Calculated properties

According to r2SCAN+rVV10, Pt(MeCp)Me3 adsorbed on bare CoSi2(111), ending in a Si-Co-Si trilayer (coverage 0.91 per nm², intact) has a shortest interfacial C-Si bond, adsorbate C to substrate Si of 2.20 Å, a largest change in platinum-carbon bond length on adsorption of 0.122 Å, a largest Δr(C–C) upon adsorption of 0.049 Å and a largest change in carbon-hydrogen bond length on adsorption of 0.010 Å.
According to r2SCAN meta-GGA, an O atom (bonded to 1 In and 2 Ga; 2.76 Å from the defect) at interstitial H (charge +1; as a hydroxyl; nearest metals Ga at 2.4 Å, In at 2.6 Å, In at 2.6 Å, In at 2.9 Å and In at 3.2 Å) in amorphous In-Ga oxide (In:Ga = 1:1) (remark: such values missed their lab check; a learned potential made the glass) has a ¹⁷O quadrupole coupling constant (C_Q) of 5.48 MHz and a η_Q of 0.62.